{"compound": "La₂ScYO₆", "space_group": "P3̄m1", "method": "DFT (r2SCAN)", "density ρ [g/cm^3]": 5.201, "mean nearest-neighbour distance [Å]": 2.292, "lattice constant a [Å]": 3.787, "c lattice constant [Å]": 13.05, "La-site bond length averaged over the 5 nearest neighbours [Å]": 2.287}